Simulation summary

pyrochlore Sn₂Bi₂O₇ was studied in HSE06+D3, where its ΔEf equals -1.52 eV per atom.